1. AlSiS (space group No. 166): r2SCAN+rVV10 calculated density 2.26 g/cm³, formation energy ΔEcp relative to the most competing phases 24 meV/atom, cohesive energy per atom 4.56 eV/atom
2. AgGa3As2Se2 (space group P-4m2): AFQMC on cohesion (against r2SCAN+rVV10) cohesive energy correction ΔE_coh from AFQMC -0.10 eV/atom
3. InTeSe (space group P21/c): r2SCAN+rVV10 V/N 30.7 Å³/atom
4. BaSr4O5 (space group R-3m): r2SCAN+U E_form -2.99 eV/atom
5. Zn2Si2AsP3 (space group No. 5): r²SCAN E_form -0.37 eV/atom
6. MnFeAl4 (space group P4/mmm): r2SCAN+DMFT at 600 K with a fixed double counting, paramagnetic energy gap from paramagnetic DMFT 0.0 eV, maximum instantaneous local moment along a single axis (DMFT) 2.16 Bohr magnetons
7. ScCu4In (space group No. 216): r²SCAN B0 128 GPa
8. TiCoPt (space group No. 129): r²SCAN (remark: the magnetic order is undecided) maximum local magnetic moment 1.85 Bohr magnetons, saturation magnetic polarisation Js 0.42 T, Fermi-level spin polarization magnitude 22 %, energy advantage of parallel spin alignment over the best alternative arrangement 1 meV per magnetic atom
9. P2-type NaCoO2: HSE calculated minimum direct band gap 4.16 eV
10. SbAsSe3 (space group No. 14): the RPA on formation and cohesion (on r2SCAN's orbitals) formation energy from exact exchange plus RPA correlation (EXX+RPA) -0.20 eV/atom, RPA cohesive energy 2.73 eV/atom
11. RbNaPbO3 (space group C2/c): r2SCAN+rVV10 calculated band gap 1.58 eV
12. Ca2GaSbN4 (space group No. 31): r²SCAN calculated density 4.45 g/cm³, formation energy ΔEcp relative to the most competing phases 132 meV/atom, cohesive energy per atom 4.17 eV/atom
13. β-Zr2N2S: r²SCAN shear modulus G 77 GPa, modulus of elasticity 202 GPa
14. Ba5Hg (space group C2/m): r²SCAN (remark: the magnetic order is undecided) maximum local magnetic moment 0.17 Bohr magnetons, saturation magnetic polarisation Js 0.04 T, Fermi-level spin polarization magnitude 30 %
15. CuPN2 (space group I-42d): HSE calculated minimum direct band gap 3.72 eV, calculated density 5.30 g/cm³, formation energy ΔEcp relative to the most competing phases -13 meV/atom
16. LiBeAs (space group No. 129): r2SCAN+rVV10 E_form -0.58 eV/atom
17. Mg3MnTe4 (space group No. 115): HSE calculated band gap 3.28 eV
18. InAlSeS2 (space group Cmc21): HSE06+D3 V/N 22.4 Å³/atom
19. YRu2Si2 (space group No. 139), spin-unpolarized: r²SCAN V/N 16.6 Å³/atom
20. Fe2Co2Al7 (space group C2/m): r²SCAN E_form -0.30 eV/atom
21. AuGa2 (space group No. 225): r²SCAN magnetic moment 0.00 μB/atom
22. V6O13 (space group No. 12): HSE calculated band gap 0.00 eV; vs observed: V6O13 (phase not stated): band gap 0.12 eV (100 K, insulating phase, approximate, angle-integrated photoemission gap, soft X-ray photoemission)
23. CuS2 (space group No. 58): r2SCAN+rVV10 calculated density 4.38 g/cm³, formation energy ΔEcp relative to the most competing phases -21 meV/atom, cohesive energy per atom 3.64 eV/atom, N(EF) 0.41 per eV per atom; vs observed: CuS2 (pyrite type, Pa-3): density 4.24 g/cm³
24. MgNi2P (space group No. 62): r²SCAN V/N 12.6 Å³/atom
25. Fe2TiGa (space group Fm-3m): OFR2 E_form -0.34 eV/atom
26. InSiTe3 (space group No. 162), carriers: electrons: PBEsol, with HSE06's band energies μn from full matrix elements, maximum over axes 130 cm²/(V s), electron mobility perpendicular to the c axis in a tetragonal, trigonal or hexagonal crystal 110 cm²/(V s), electron mobility along the c axis of a tetragonal, trigonal or hexagonal crystal 130 cm²/(V s), n-type weighted mobility μn(md*/m0)^(3/2) 120 cm²/(V s), electron transport lifetime τtr 25 fs, magnitude of the Seebeck coefficient at an electron concentration of 10¹⁸ cm⁻³ in that model 470 μV/K
27. MgGaVO4 (space group No. 74): r2SCAN+U shear modulus G 74 GPa, modulus of elasticity 195 GPa
28. Nb5Cu4Si4 (space group I4/m): r²SCAN B0 194 GPa
29. CaNiIn2 (space group No. 63), (010) surface plane, spin-unpolarized: r²SCAN electron work function 2.76 eV
30. Th2CuB10 (space group No. 55): r²SCAN V/N 10.3 Å³/atom
31. HfMnGe (space group No. 62), double counting: fixed, bands: r2scan, kelvin: 600: r2SCAN+DMFT at 600 K with a fixed double counting, paramagnetic energy gap from paramagnetic DMFT 0.0 eV, largest long-lived local moment of the paramagnet along a single axis from dynamical mean-field theory 2.07 Bohr magnetons, maximum instantaneous local moment along a single axis (DMFT) 2.73 Bohr magnetons
32. CsFeF3 (space group No. 15): r2SCAN+U E_form -2.76 eV/atom